methylated a-SiO₂ (SiOCH model) with 2.8 Si-CH₃ and 1.4 OH per nm², reaction Ru(chd)(CO)3 → Ru(chd)(CO)2* + CO (Ru(chd)(CO)3 = tricarbonyl(1,3-cyclohexadiene)ruthenium), 1.45 nm² cell, gas at 10 Pa | transition-state theory on rev-vdW-DF2//r²SCAN+rVV10 (remark: not checked against measurements; one patch of a glass that a learned potential made; the slab may have a lower form; with estimated vibrations) | Arrhenius activation energy of desorption of the gaseous product (250 °C) 0.30 eV | log10 of the rate constant of desorption of the gaseous product in s⁻¹ (250 °C) 11.7